Calculated properties

Heusler Ru2HfSn (space group Fm-3m); r2SCAN+rVV10; cell length a: 6.383 Å
K3Nb2AsSe11 (space group Cc); rVV10; cell length a: 15.110 Å; lattice parameter b: 12.981 Å; lattice constant c: 9.994 Å; angle between the a and c axes: 100.69 deg